At the GW (G0W0@PBE) level, HfZrO4 [P-4m2] (+4.5% shear strain between [001] and [110]) shows a calculated band-gap energy of 5.89 eV.
According to PBE0@PBE, C1 Ge1 Si2 [I-42d, tetragonal] (+1.5% biaxial strain in the (100) plane) has a calculated band-gap energy of 1.68 eV.
In experiments on ZnO (hexagonal), the band gap is 3.3 eV (298 K, direct, approximate). At the LAK level, zinc oxide [P6_3mc, hexagonal] shows a calculated band-gap energy of 1.33 eV.
At the PBEsol+D3 level, ordered Ge0.5SiSn0.5C [Imm2, orthorhombic] (at 3 GPa) shows a calculated band-gap energy of 0.00 eV.
In experiments on unstrained TaN (ε, hexagonal, P-62m), the band gap is 0 eV (a metal, no gap). According to PBEsol, ε-tantalum nitride [P-62m, hexagonal] (+1.5% biaxial strain in the (10-10) plane, other dimensions held) has a calculated band-gap energy of 0.00 eV.
Measurements on SrTiO3 (Pm-3m) find a band gap of 3.25 eV (perovskite, indirect). At the GW (G0W0@PBE) level, cubic STO [Pm-3m, cubic] shows a calculated band-gap energy of 3.37 eV.
According to rev-vdW-DF2, ordered W0.25Mo0.75Te2 [Pmm2, orthorhombic] has a calculated band-gap energy of 0.74 eV.
At the SCAN level, Ge1 Mg2 O6 Ti1 [R3, rhombohedral] shows a calculated band-gap energy of 3.71 eV.